Calculated properties

Ba2MnSeO6 (space group R-3m) was studied in r2SCAN meta-GGA, where its maximum site-projected spin moment equals 4.350 μB.